Calculated properties

the bands' velocities (r²SCAN, with PBEsol's spin-orbit correction) run on Sc3Pd2Au4 (I4/mmm), spin-orbit: if heavy finished: plasma energy in r2SCAN, with any correction for spin-orbit coupling = 4.07 eV
the bands' velocities (r²SCAN, with PBEsol's spin-orbit correction) run on HfTiMoC3 (R-3m), spin-orbit: if heavy finished: plasma energy in r2SCAN, with any correction for spin-orbit coupling = 1.60 eV
the bands' velocities (r²SCAN, with PBEsol's spin-orbit correction) run on HfTaB2 (Amm2), spin-orbit: if heavy finished: plasma energy in r2SCAN, with any correction for spin-orbit coupling = 5.03 eV
the bands' velocities (r²SCAN, with PBEsol's spin-orbit correction) run on ZrTa2B6 (P6/mmm), spin-orbit: if heavy finished: plasma energy in r2SCAN, with any correction for spin-orbit coupling = 6.91 eV